First-principles data

r2SCAN+rVV10 with HSE06 band edges predicts that a Ba3SnO (100) (Pm-3m) contact on V2MoO8 (010) (Cmm2) (remark: this method failed a lab check: a barrier's change between two metals on one substrate) has an electron injection barrier of -0.14 eV and a hole injection barrier of 2.08 eV.
r2SCAN+rVV10 with HSE06 band edges gives Pm-3m CoGa(110) on Pm-3m Mg3NF3(100) (remark: this method failed a lab check: a barrier's change between two metals on one substrate) an electron injection barrier of 2.64 eV and a hole injection barrier of 2.84 eV.
r2SCAN+rVV10 with HSE06 band edges predicts that P4/mmm MnGa(001) on Fm-3m CaF2(111) (remark: this method failed a lab check: a barrier's change between two metals on one substrate) has an electron injection barrier of 2.74 eV and a hole injection barrier of 6.75 eV.
r2SCAN+rVV10 with HSE06 band edges predicts that a NbSi2 (10-10) (P6222) contact on NdSF (001) (P4/nmm) (remark: this method failed a lab check: a barrier's change between two metals on one substrate; 4f levels left out) has an electron injection barrier of -0.03 eV and a hole injection barrier of 2.08 eV.
r2SCAN with HSE06 band edges gives Cd on GaN(0001) (remark: this method failed its lab check) an electron injection barrier of 0.59 eV and a hole injection barrier of 2.56 eV.
r2SCAN+rVV10 with HSE06 band edges gives a NdS (100) (Fm-3m) contact on HfO2 (001) (P42/nmc) (remark: this method failed a lab check: a barrier's change between two metals on one substrate; 4f levels left out) an electron injection barrier of 1.33 eV and a hole injection barrier of 4.97 eV.
r2SCAN+rVV10 with HSE06 band edges gives a Mo (110) (Im-3m) contact on SrBiO3 (10-1) (P21/c) (remark: this method failed a lab check: a barrier's change between two metals on one substrate) an electron injection barrier of -0.05 eV and a hole injection barrier of 1.14 eV.
r2SCAN with HSE06 band edges gives a Hf2Ga3/ZnO (10-10) stack (remark: this method failed its lab check) an electron injection barrier of -0.45 eV and a hole injection barrier of 2.95 eV.
r2SCAN with HSE06 band edges predicts that CoSi on Cd2SeTe(001) (remark: this method failed a lab check: a barrier's change between two contacts on one III–V crystal; this method failed a lab check: a barrier's change between two nitrides or other such compounds on Si or Ge) has an electron injection barrier of 0.08 eV and a hole injection barrier of 1.02 eV.
r2SCAN with HSE06 band edges predicts that a NiAl/CdZnTe2 (110) stack (remark: this method failed a lab check: a barrier's change between two contacts on one III–V crystal; this method failed a lab check: a barrier's change between two nitrides or other such compounds on Si or Ge) has an electron injection barrier of 0.52 eV and a hole injection barrier of 0.96 eV.
r2SCAN with HSE06 band edges gives a Tb/ZnO (10-10) stack (remark: this method failed its lab check; 4f levels left out) an electron injection barrier of -0.03 eV and a hole injection barrier of 2.52 eV.
r2SCAN with HSE06 band edges predicts that NiAl on ZnO(10-10) (remark: this method failed its lab check) has an electron injection barrier of -0.13 eV and a hole injection barrier of 2.63 eV.